Calculated properties

[detailed balance with unit sticking on rev-vdW-DF2] SiH₂I₂(ads) on Mo₃Si(110) with Si termination (remark: this method missed its lab check on binding energies; some starts fell apart, so it may be short-lived): log10 of the thermal desorption rate constant k_des in s⁻¹ at 200 °C = -2.1, log10 of the thermal desorption rate constant k_des in s⁻¹ at 300 °C = 1.3, log10 of the thermal desorption rate constant k_des in s⁻¹ at 400 °C = 3.6
[detailed balance with unit sticking on rev-vdW-DF2] SiO adsorbed on Ru(10-11) (remark: this method missed its lab check on binding energies): log10 of the thermal desorption rate constant k_des in s⁻¹ at 200 °C = -19.8, log10 of the thermal desorption rate constant k_des in s⁻¹ at 300 °C = -13.4, log10 of the thermal desorption rate constant k_des in s⁻¹ at 400 °C = -9.0
[detailed balance with unit sticking on r2SCAN+rVV10//rev-vdW-DF2] Mo((CH3)3CN)2(N(CH3)2)2 adsorbed on Si-terminated tetragonal MoSi2(112) (remark: the same calculation in rev-vdW-DF2 missed its lab check on binding energies): log10 of the thermal desorption rate constant k_des in s⁻¹ at 200 °C = -12.7, log10 of the thermal desorption rate constant k_des in s⁻¹ at 300 °C = -6.5, log10 of the thermal desorption rate constant k_des in s⁻¹ at 400 °C = -2.1
[detailed balance with unit sticking on rev-vdW-DF2] CH₃C(CH₂)OH adsorbed on the Rh(111) surface (remark: this method missed its lab check on binding energies): log10 of the thermal desorption rate constant k_des in s⁻¹ at 200 °C = 3.9, log10 of the thermal desorption rate constant k_des in s⁻¹ at 300 °C = 6.4, log10 of the thermal desorption rate constant k_des in s⁻¹ at 400 °C = 8.0
[detailed balance with unit sticking on rev-vdW-DF2] PH3 adsorbed on Ru/Si-terminated CsCl-type RuSi(110) (remark: this method missed its lab check on binding energies; some starts fell apart, so it may be short-lived): log10 of the thermal desorption rate constant k_des in s⁻¹ at 200 °C = 1.1, log10 of the thermal desorption rate constant k_des in s⁻¹ at 300 °C = 3.6, log10 of the thermal desorption rate constant k_des in s⁻¹ at 400 °C = 5.3
[detailed balance with unit sticking on r2SCAN+rVV10//rev-vdW-DF2] Al(CH3)Cl2 adsorbed on Al-terminated Al3Ta(110) (remark: the same calculation in rev-vdW-DF2 missed its lab check on binding energies): log10 of the thermal desorption rate constant k_des in s⁻¹ at 200 °C = -5.0, log10 of the thermal desorption rate constant k_des in s⁻¹ at 300 °C = -1.2, log10 of the thermal desorption rate constant k_des in s⁻¹ at 400 °C = 1.4
[detailed balance with unit sticking on r2SCAN+rVV10//rev-vdW-DF2] PF3 adsorbed on Co/Si-terminated CoSi(100) (remark: the same calculation in rev-vdW-DF2 missed its lab check on binding energies; the slab's lower magnetic state isn't used): log10 of the thermal desorption rate constant k_des in s⁻¹ at 200 °C = -6.1, log10 of the thermal desorption rate constant k_des in s⁻¹ at 300 °C = -2.2, log10 of the thermal desorption rate constant k_des in s⁻¹ at 400 °C = 0.5
[detailed balance with unit sticking on optB88-vdW//rev-vdW-DF2] PtF₆ adsorbed at the (011) face of PtSi with Si termination (axis convention b < a < c) (remark: the same calculation in rev-vdW-DF2 missed its lab check on binding energies; some starts fell apart, so it may be short-lived): log10 of the thermal desorption rate constant k_des in s⁻¹ at 200 °C = -53.3, log10 of the thermal desorption rate constant k_des in s⁻¹ at 300 °C = -41.1, log10 of the thermal desorption rate constant k_des in s⁻¹ at 400 °C = -32.7
[detailed balance with unit sticking on optB88-vdW//rev-vdW-DF2] Al(CH₃CH(CH₂)CH₃)3(ads) on Al₃Ti(110) (Al termination) (remark: the same calculation in rev-vdW-DF2 missed its lab check on binding energies): log10 of the thermal desorption rate constant k_des in s⁻¹ at 200 °C = 7.0, log10 of the thermal desorption rate constant k_des in s⁻¹ at 300 °C = 9.1, log10 of the thermal desorption rate constant k_des in s⁻¹ at 400 °C = 10.5
[detailed balance with unit sticking on optB88-vdW//rev-vdW-DF2] AlCpCl2 adsorbed on Al/Co-terminated CoAl(110) (remark: the same calculation in rev-vdW-DF2 missed its lab check on binding energies): log10 of the thermal desorption rate constant k_des in s⁻¹ at 200 °C = -12.7, log10 of the thermal desorption rate constant k_des in s⁻¹ at 300 °C = -7.2, log10 of the thermal desorption rate constant k_des in s⁻¹ at 400 °C = -3.3
[detailed balance with unit sticking on rev-vdW-DF2] CH₃C(CH₂)NH₂ adsorbed on the Co(0001) surface (remark: this method missed its lab check on binding energies): log10 of the thermal desorption rate constant k_des in s⁻¹ at 200 °C = 2.5, log10 of the thermal desorption rate constant k_des in s⁻¹ at 300 °C = 5.3, log10 of the thermal desorption rate constant k_des in s⁻¹ at 400 °C = 7.2
[detailed balance with unit sticking on r2SCAN+rVV10//rev-vdW-DF2] CH₃Cl on the mixed nitrogen/titanium-terminated TiN (100) surface (remark: the same calculation in rev-vdW-DF2 missed its lab check on binding energies): log10 of the thermal desorption rate constant k_des in s⁻¹ at 200 °C = 9.8, log10 of the thermal desorption rate constant k_des in s⁻¹ at 300 °C = 10.6, log10 of the thermal desorption rate constant k_des in s⁻¹ at 400 °C = 11.1
[detailed balance with unit sticking on rev-vdW-DF2] Al(C₂H₅)Cl₂/γ-TiAl(110) (Al-terminated) (remark: this method missed its lab check on binding energies): log10 of the thermal desorption rate constant k_des in s⁻¹ at 200 °C = -1.1, log10 of the thermal desorption rate constant k_des in s⁻¹ at 300 °C = 2.1, log10 of the thermal desorption rate constant k_des in s⁻¹ at 400 °C = 4.3
[detailed balance with unit sticking on rev-vdW-DF2] CH₃Cl adsorbed on the Mo(111) surface (remark: this method missed its lab check on binding energies): log10 of the thermal desorption rate constant k_des in s⁻¹ at 200 °C = 8.9, log10 of the thermal desorption rate constant k_des in s⁻¹ at 300 °C = 9.8, log10 of the thermal desorption rate constant k_des in s⁻¹ at 400 °C = 10.4
[detailed balance with unit sticking on rev-vdW-DF2] SiCl₃CH₂CHCH₂ adsorbed at the (011) face of IrSi with Si termination (axis convention b < a < c) (remark: this method missed its lab check on binding energies): log10 of the thermal desorption rate constant k_des in s⁻¹ at 200 °C = 5.9, log10 of the thermal desorption rate constant k_des in s⁻¹ at 300 °C = 8.2, log10 of the thermal desorption rate constant k_des in s⁻¹ at 400 °C = 9.8
[detailed balance with unit sticking on r2SCAN+rVV10//rev-vdW-DF2] Al(CH3CH(CH2)CH3)2(EtCp) adsorbed on Al/Ni-terminated NiAl(110) (remark: the same calculation in rev-vdW-DF2 missed its lab check on binding energies; some starts fell apart, so it may be short-lived): log10 of the thermal desorption rate constant k_des in s⁻¹ at 200 °C = 5.5, log10 of the thermal desorption rate constant k_des in s⁻¹ at 300 °C = 7.9, log10 of the thermal desorption rate constant k_des in s⁻¹ at 400 °C = 9.5
[detailed balance with unit sticking on r2SCAN+rVV10//rev-vdW-DF2] Br_ad on the Al/Sc-terminated (111) facet of Al₃Sc (remark: the same calculation in rev-vdW-DF2 missed its lab check on binding energies): log10 of the thermal desorption rate constant k_des in s⁻¹ at 200 °C = -24.3, log10 of the thermal desorption rate constant k_des in s⁻¹ at 300 °C = -17.6, log10 of the thermal desorption rate constant k_des in s⁻¹ at 400 °C = -13.0
[detailed balance with unit sticking on r2SCAN+rVV10//rev-vdW-DF2] CO on the mixed aluminum/iridium-terminated IrAl (110) surface (remark: the same calculation in rev-vdW-DF2 missed its lab check on binding energies): log10 of the thermal desorption rate constant k_des in s⁻¹ at 200 °C = -9.0, log10 of the thermal desorption rate constant k_des in s⁻¹ at 300 °C = -4.7, log10 of the thermal desorption rate constant k_des in s⁻¹ at 400 °C = -1.7
[detailed balance with unit sticking on RPBE//rev-vdW-DF2] CH3 adsorbed on Si-terminated ZrSi2(021) (axes c < a < b) (remark: the same calculation in rev-vdW-DF2 missed its lab check on binding energies): log10 of the thermal desorption rate constant k_des in s⁻¹ at 200 °C = -6.7, log10 of the thermal desorption rate constant k_des in s⁻¹ at 300 °C = -2.7, log10 of the thermal desorption rate constant k_des in s⁻¹ at 400 °C = 0.1
[detailed balance with unit sticking on optB88-vdW//rev-vdW-DF2] CH3OH adsorbed on Si-terminated Mo5Si3(110) (remark: the same calculation in rev-vdW-DF2 missed its lab check on binding energies): log10 of the thermal desorption rate constant k_des in s⁻¹ at 200 °C = 10.3, log10 of the thermal desorption rate constant k_des in s⁻¹ at 300 °C = 11.4, log10 of the thermal desorption rate constant k_des in s⁻¹ at 400 °C = 12.1
[detailed balance with unit sticking on r2SCAN+rVV10//rev-vdW-DF2] SiCl₄(ads) on TiSi(210) (Si-term., b < c < a) (remark: the same calculation in rev-vdW-DF2 missed its lab check on binding energies): log10 of the thermal desorption rate constant k_des in s⁻¹ at 200 °C = 10.2, log10 of the thermal desorption rate constant k_des in s⁻¹ at 300 °C = 11.1, log10 of the thermal desorption rate constant k_des in s⁻¹ at 400 °C = 11.7
[detailed balance with unit sticking on r2SCAN+rVV10//rev-vdW-DF2] CH3C(CH2)CH3 adsorbed on Ir(111) (remark: the same calculation in rev-vdW-DF2 missed its lab check on binding energies): log10 of the thermal desorption rate constant k_des in s⁻¹ at 200 °C = 1.7, log10 of the thermal desorption rate constant k_des in s⁻¹ at 300 °C = 4.5, log10 of the thermal desorption rate constant k_des in s⁻¹ at 400 °C = 6.4
[detailed balance with unit sticking on RPBE//rev-vdW-DF2] HF on the mixed nickel/silicon-terminated NiSi (111) surface (remark: the same calculation in rev-vdW-DF2 missed its lab check on binding energies): log10 of the thermal desorption rate constant k_des in s⁻¹ at 200 °C = 13.5, log10 of the thermal desorption rate constant k_des in s⁻¹ at 300 °C = 13.5, log10 of the thermal desorption rate constant k_des in s⁻¹ at 400 °C = 13.5
[detailed balance with unit sticking on r2SCAN+rVV10//rev-vdW-DF2] CH₄ adsorbed on RhSi(011) (MnP type, b < a < c setting) with Si termination (remark: the same calculation in rev-vdW-DF2 missed its lab check on binding energies): log10 of the thermal desorption rate constant k_des in s⁻¹ at 200 °C = 11.0, log10 of the thermal desorption rate constant k_des in s⁻¹ at 300 °C = 11.1, log10 of the thermal desorption rate constant k_des in s⁻¹ at 400 °C = 11.2